First-principles data

- HoAlO3 perovskite: r²SCAN highest phonon frequency 763 cm-1, highest longitudinal phonon frequency at gamma 763 cm-1, mean phonon frequency 402 cm-1, Debye temperature of the mean phonon frequency 771 K, widest phonon gap 33 cm-1, zero point energy 74.8 meV/atom